Crystal & Space group & System & Method & Calculated lowest direct bandgap [eV] \\
\hline
ordered Sn₀.₅Si₀.₁₂₅Ge₀.₃₇₅ & P3m1, #156 & -1.5% (0001) biaxial strain & HSEsol & 0.326 \\